First-principles data

| formula | space group | functional | formation energy [eV per atom] |
|---|---|---|---|
| Cs12PdIr3F28 | Immm | r2SCAN | -2.5 |